Relaxed structures from a DFT study of the gas-phase abstraction WH2Cp2 + CF3 → WHCp2 + CHF3

They can include metastable forms and fragments. Learned potentials proposed many of the starting structures.

The reactants' complex (11 C, 3 F, 12 H and 1 W atoms, doublet), relaxed in ωB97X-D3(BJ):
27
pbc="F F F"
W -0.348 0.134 0.036
C -0.138 1.275 -2.061
H 0.019 2.35 -2.118
C -1.4 0.614 -1.977
H -2.375 1.094 -2.011
C -1.163 -0.789 -1.861
H -1.924 -1.566 -1.83
C 0.258 -0.979 -1.885
H 0.778 -1.934 -1.854
C 0.876 0.294 -2.062
H 1.945 0.477 -2.104
C -1.174 -1.614 1.208
H -1.934 -2.268 0.785
C 0.247 -1.794 1.139
H 0.767 -2.606 0.634
C 0.864 -0.785 1.934
H 1.933 -0.651 2.068
C -0.15 0.067 2.422
H 0.008 0.967 3.011
C -1.411 -0.459 2.011
H -2.386 -0.057 2.275
H -0.455 1.775 0.478
H -1.935 0.661 0.172
F 2.102 2.328 -0.485
C 1.894 1.253 0.344
F 2.096 1.766 1.602
F 3.007 0.448 0.13
